Compound, Symmetry, System, Functional, Remark, Calculated band gap [eV]
SrLaAgSe3, C2/m, +0.75% biaxial strain in the (010) plane, r2SCAN, -, 1.26
Cs2AgCuBr6, I4/mmm, "+3% biaxial strain in the (001) plane, other dimensions held", MN12-SX, -, 0.67
GdGaO₃, #63, -, HSE06, -, 4.94
Mn5RuFe4, P4/mmm, -, LDA, -, 0.00
Ca2NiAu3Ga4, P-4m2, -, HSE06, -, 0.00
C8H10ClN3O, P-1, at 1 GPa, r2SCAN+D3(BJ), -, 2.95
Cd₄HgS₃Se₂, #44, -, MS-PBEl, -, 0.81
PdSrPO₆, #149, -, r2SCAN, -, 0.00
Hf₂C, #164, keeping the Ta₂C lattice, PBEsol, -, 0.00
Cu₂AgAsSe₃S, #8, -, r2SCAN0, -, 1.34
Cr₂VScO₆, #146, -, HSE06, not the ground state, 3.23
IrRuNi4Al6, I4mm, -, LDA, -, 0.00
CdPb4Se5, I4/mmm, -, LDA, doubtful: the gap is so narrow that the bands may be crossed or inverted, 0.13
Au₂SrGeS₂Se₂, #18, P21212 atomic arrangement with 54% mixed pairs, HSE06, "doubtful: the cells may differ in a second way, such as a distortion that only some of them made, so their differences needn't come from the stated change", 2.04
K2CdCl4, C2/m, -, HSE06, -, 5.08
TiPdAu6, C2/m, "+2% uniaxial strain along [100], other dimensions held", PBEsol, -, 0.00